At the hybrid DFT (HSE06) level, Y5La3Se8 (#166) shows a theoretical band gap of 0.0 eV.